Calculated properties

At the r2SCAN+rVV10 level, Au₃F₈ in P2₁/c, No. 14 shows a modulus of rigidity (G) of 13 GPa and a Young's modulus (Y) of 34 GPa.
At the DD-r2SCANH with spin-orbit coupling level, SnIn₂MgN₄ in I4̄2m, No. 121 shows a difference between the lowest direct and fundamental band gaps (E_dir − E_g) in DD-r2SCANH of 0.00 eV.
At the r2SCAN+rVV10 level, SbAsTe3 in C2/m shows a mass per unit volume of 6.12 g/cm3, an energy relative to competing phases of 19 meV per atom and a cohesive energy per atom of 2.73 eV atom⁻¹.
According to r2SCAN+rVV10, the (010) face of Al₉Ni₂Sr₃ in Immm, No. 71 (non-spin-polarized) has a surface energy γ of 0.96 J/m2.
At the r2SCAN+rVV10 level, Be₂ZnTe₃ in Cc, No. 9 shows a V/N of 24.2 Å³/atom.
According to the study of doping limits (r2SCAN, against HSE06's band edges), rhombohedral TiBaO₃ in R3m, No. 160 has an n-type doping limit (E_CBM − E_F) of -0.58 eV and a p-type doping limit relative to the valence band maximum of 1.06 eV.
At the DFT (r2SCAN) level, the (010) face of CuPdHf₄ in Cmmm, No. 65 shows a r²SCAN ΔE_ads(H) of -0.87 eV, a r²SCAN ΔE_ads(N) of -3.70 eV and a difference in adsorption energies (H minus N) at the r²SCAN level of 2.831 eV.
According to DFT (r2SCAN), SnScO₂ in R3̄m, No. 166 has a mass per unit volume of 5.46 g/cm3, an energy relative to competing phases of 124 meV per atom, a cohesive energy per atom of 5.88 eV atom⁻¹ and a Fermi-level density of states of 0.10 per eV per atom.
At the HSE06+D3 level, ScInS3 in I41/amd shows a V/N of 22.3 Å³/atom.
According to DFT (r2SCAN), Zr₄MgN₅ in I4/m, No. 87 has a mass per unit volume of 6.49 g/cm3, an energy relative to competing phases of 13 meV per atom, a cohesive energy per atom of 6.66 eV atom⁻¹ and a Fermi-level density of states of 0.21 per eV per atom.
According to DFT (r2SCAN), a neutral N vacancy in Ga₉As₈N in P1, No. 1 (under nitrogen-rich conditions) has a defect formation energy of 1.97 eV.
At the DFT (r2SCAN) level, the (0001) face of BiIn₂Te in P3̄m1, No. 164 shows a work function φ of 4.67 eV.